Computed values

Formula; System; Theory; Remark; Infrared intensity (per cell, field normal to the surface) [km/mol]
a-SiO2 surface at a coverage of 4.1 OH/nm²; "band of the bend of OH bonded to Si (mixed with the Si-O stretch of OH bonded to Si; the 2nd highest in wavenumber of 3 such; 2 modes per cell), 1.5 nm² cell"; rev-vdW-DF2; "not checked against measurements; one small patch, and a learned potential made the glass"; 220